compound & symmetry & case & theory & remark & result \\
\hline
KBiF₆ & Ia3̄, No. 206 & V_K[0] defect, 32 atoms per supercell & PBE & - & average outward relaxation of the first-neighbor shell around the defect 0.071 Å; maximum change in position of a host atom 0.118 Å \\
VAsO₅ & Pmn2₁, No. 31 & - & optB88-vdW & doubtful: it includes the strain energy of another functional's geometry & ΔHf -1.7 eV atom⁻¹ \\
Mg2ZnO3 & P-3m1 & - & WC & doubtful: it includes the strain energy of another functional's geometry & ΔHf -2.3 eV atom⁻¹ \\
NiCuAl & Cm, No. 8 & (010) face, 5.5 Å slab & PBE & - & workfunction 4.3 eV \\